{"formula": "Hf₂WC₃", "sg": "P3̄m1", "xc": "PBEsol", "remark": "without LO-TO splitting", "maximum zone-center phonon frequency (no LO-TO splitting) [1/cm]": 646}